DFT results

Pt2Re2SeTe7 (P3m1) was studied in LAK, where its average DOS within approximately ±0.4 eV of the Fermi level equals 0.529 states/eV per atom.

Within DFT (PBEsol), LaPd2 (P6/mmm) ((0001) plane strained biaxially by +2%, remaining dimensions unchanged) is found to have an average DOS within approximately ±0.2 eV of the Fermi level of 0.594 states/eV per atom, an average band velocity magnitude at EF of 4.259 10⁵ m/s, an elastic strain energy of 14.28 meV per atom and an average in-plane stress (σxx + σyy)/2 (tensile > 0) of 5.127 GPa.

Within r2SCAN+rVV10, gallium mononitride (GaN) (P-6m2) is found to have a lowest ω_opt(Γ) (< 0 if imaginary) of -113.3 cm^-1.

Ge3Br2I4 (P-3m1) (under biaxial strain of +1% in the (0001) plane) was studied in HSE06@PBE, where its theoretical energy gap equals 1.86 eV.

ZrTaCu2 (P4mm) was studied in DFT (PBEsol), where its unit-cell edge length a equals 4.448 Å, its c equals 9.468 Å, its ρ_calc equals 10.62 g/cc, its average nearest-neighbor distance ⟨dNN⟩ equals 2.686 Å, its smallest first-neighbour distance of zirconium equals 2.707 Å and its longest Zr bond length in the first coordination shell equals 3.282 Å.

Within rSCAN, In4AlSb5 (R3m) (remark: doubtful: it includes the strain energy of another functional's geometry) is found to have a formation energy per atom of -0.23 eV atom⁻¹.

Within revTPSS, Al3B5As8 (Pm) (remark: doubtful: it includes the strain energy of another functional's geometry) is found to have a formation energy per atom of 0.13 eV atom⁻¹.

Within DFT (PBE), Hf3ZrO8 (Amm2) is found to have a me* of 0.93 mₑ.